DFT results

HSE06+D3 run on Sb2S3 in Pnma finished: calculated least direct gap = 1.69 eV, density = 4.91 g/cm³, energy above competing phases = -82 meV/atom; vs experimental value: smallest direct gap = 1.72 eV (single crystal, direct, optical absorption), density = 4.65 g/cm³ (288 K)
HSE06 hybrid DFT run on K₄TeO₅ in I4, no. 79 finished: calculated least direct gap = 3.54 eV
HSE06 hybrid DFT run on Bi₄MoTeO₁₂ in P2₁, no. 4 finished: calculated least direct gap = 3.10 eV
HSE06 hybrid DFT run on MgOs₂O₆ in C2/m, no. 12 finished: calculated least direct gap = 2.07 eV
HSE06 hybrid DFT run on Be2Al2CSeS2 in P-4m2 finished: calculated least direct gap = 3.04 eV
HSE06 hybrid DFT run on Au₂S in Pn3̄m, no. 224 finished: calculated least direct gap = 2.81 eV, calculated band gap with spin-orbit coupling = 2.35 eV
HSE06+D3 run on InS in R3̄m, no. 166 finished: calculated least direct gap = 1.62 eV, density = 4.78 g/cm³; vs experimental value: InS (orthorhombic, Pnnm): density = 5.2 g/cm³ (298 K); InS (β, orthorhombic): smallest direct gap = 2.58 eV
HSE06 hybrid DFT run on Cs₂CdGeTe₄ in Fddd, no. 70 finished: calculated least direct gap = 1.59 eV, calculated band gap with spin-orbit coupling = 1.36 eV
HSEsol run on In₂AlAsP₃H₃ in Cmc2₁, no. 36 finished: calculated least direct gap = 2.19 eV, calculated band gap with spin-orbit coupling = 2.17 eV, density = 3.58 g/cm³, energy above competing phases = 53 meV/atom
HSE06 hybrid DFT run on Rb2MgI2Cl2 in I4/mmm finished: calculated least direct gap = 4.66 eV, calculated band gap with spin-orbit coupling = 4.32 eV
r2SCANh run on zinc-blende InP finished: calculated least direct gap = 1.52 eV, density = 4.73 g/cm³; vs experimental value: band gap = 1.3 eV (p-type), density = 4.8 g/cm³ (given as specific gravity)
r2SCAN meta-GGA run on scheelite ZrGeO₄ finished: calculated least direct gap = 4.73 eV
HSE06 hybrid DFT run on AgSi₂P₃ in Cc, no. 9 finished: calculated least direct gap = 0.87 eV
r2SCANh run on WMo₂O₆ in P3̄1m, no. 162 finished: calculated least direct gap = 1.34 eV, calculated band gap with spin-orbit coupling = 1.10 eV, density = 8.02 g/cm³
r2SCANh run on Ba₂CuO₃ in Immm, no. 71 finished: calculated least direct gap = 2.41 eV, calculated band gap with spin-orbit coupling = 2.19 eV, density = 6.31 g/cm³, energy above competing phases = -19 meV/atom
HSE06 hybrid DFT run on K2Zn3Sn2Sb6 in I-43m finished: calculated least direct gap = 0.90 eV
HSE06 hybrid DFT run on PtGaSnIrS₂ in P2₁, no. 4 finished: calculated least direct gap = 1.31 eV, density = 9.85 g/cm³, energy above competing phases = 126 meV/atom
HSE06 hybrid DFT run on Si2As11 in P2/m finished: calculated least direct gap = 0.74 eV, calculated band gap with spin-orbit coupling = 0.72 eV
HSE06 hybrid DFT run on Ge₃SiTe₆ in R3, no. 146 finished: calculated least direct gap = 1.57 eV
HSE06 hybrid DFT run on BaPdP₂O₇ in C2/c, no. 15 finished: calculated least direct gap = 3.81 eV, calculated band gap with spin-orbit coupling = 3.76 eV
HSE06+D3 run on LiSrAgSiS4 in I-4 finished: calculated least direct gap = 2.88 eV, density = 3.73 g/cm³, energy above competing phases = -3 meV/atom
HSE06 hybrid DFT run on Hg₃CdBr₈ in R3̄m, no. 166 finished: calculated least direct gap = 2.83 eV
HSE06 hybrid DFT run on Cs2Pt3HfTe6 in R-3m finished: calculated least direct gap = 1.39 eV
HSE06 hybrid DFT run on cubic BaSnO₃ in Pm3̄m, no. 221 finished: calculated least direct gap = 3.05 eV, density = 7.21 g/cm³, energy above competing phases = -27 meV/atom; vs experimental value: smallest direct gap = 3.5 eV (single crystal, onset of direct absorption, approximate, ellipsometry), density = 7.24 g/cm³
HSE06 hybrid DFT run on Mg₆TaO₈ in Cmme, no. 67 finished: calculated least direct gap = 1.65 eV
HSE06 hybrid DFT run on Ba₂Hf₂Si₃O₁₂ in P2₁3, no. 198 finished: calculated least direct gap = 6.24 eV
r2SCAN meta-GGA run on Na₂BeF₄ in Ama2, no. 40 finished: calculated least direct gap = 7.70 eV
HSE06 hybrid DFT run on LiGaSi₂As₄ in I4̄2m, no. 121 finished: calculated least direct gap = 1.20 eV, density = 4.19 g/cm³, energy above competing phases = 58 meV/atom
HSEsol run on LuMgAuS₃ in R3m, no. 160 finished: calculated least direct gap = 3.91 eV, calculated band gap with spin-orbit coupling = 3.09 eV, density = 5.68 g/cm³, energy above competing phases = 28 meV/atom
r2SCAN+rVV10 run on Be2Al3SiC2N3 in R3m finished: calculated least direct gap = 4.30 eV
HSE06 hybrid DFT run on Zn₄SiO₆ in I4̄, no. 82 finished: calculated least direct gap = 3.67 eV, density = 5.01 g/cm³, energy above competing phases = 110 meV/atom
HSE06 hybrid DFT run on (CF₄)(NOF₃) in P1, no. 1 finished: calculated least direct gap = 8.08 eV